ZnO, vacancy-Na pair (V_O–Na_Zn), charge 0, spin 1/2, about Cs symmetry, nucleus: Zn with 3 O at 1.93 Å, 3.36 Å from the atom with the most spin
functional: HSE06
remark: this charge is never the stable one; the isotropic part lacks core polarization
smallest-magnitude principal value of the ⁶⁷Zn hyperfine tensor: 60.2 MHz
principal component of A(⁶⁷Zn) with the second-largest absolute value: 60.3 MHz
largest-magnitude principal value of the ⁶⁷Zn hyperfine tensor: 77.7 MHz